Simulation summary

LaIr₂B₂C (100) surface (I4/mmm, tetragonal), 9.6 Å film by vdW-DF-cx (remark: doubtful: it includes the strain energy of another functional's geometry) → surface energy per unit area 2.5 J/m²